DFT results

Calculations on a free-standing (-111) film of 6 cation layers cut from monoclinic (P21/c) ZrO2 (bare, doped with 1 Y for Zr and 1 interstitial H per 44 Å² cell, dopants in the outermost cation layer) with PBEsol on r2SCAN+rVV10 geometries (remark: not checked against measurements) yield a ΔE_sol for host + bixbyite Y2O3 + H2O → doped host + monoclinic ZrO2 of -1.427 eV per Y and a Δ(E_vac,near − E_vac,far) on doping (faces near to and far from the dopants) of -0.82 eV. Calculations on a freestanding (110)-oriented rutile TiO2 (P42/mnm) film 6 cation layers thick (2×1 cell, bare, doped with 1 Y for Ti and 1 interstitial H per 38 Å² cell, dopants in the outermost cation layer) with PBEsol on r2SCAN+rVV10 geometries (remark: not checked against measurements) yield a solution energy (taking up bixbyite Y2O3 and H2O and giving off rutile TiO2) of 0.141 eV per Y and a Δ(E_vac,near − E_vac,far) on doping (faces near to and far from the dopants) of -1.20 eV.